Simulation summary

We ran r²SCAN on InGaZnO4 (IGZO) (R3m, No. 160) (+1.5% [1-100] uniaxial strain, lateral dimensions fixed) and found that its mean NN distance is 1.989 Å, its shortest O nearest-neighbour distance is 1.924 Å and its longest center-to-vertex distance in the O coordination polyhedron is 2.211 Å.
When tetragonal perovskite PTO (shear strain of +3.6% between the [100] and [001] directions) is calculated with r²SCAN, the mean NN distance is 1.983 Å, the shortest O nearest-neighbour distance is 1.762 Å and the longest center-to-vertex distance in the O coordination polyhedron is 2.013 Å.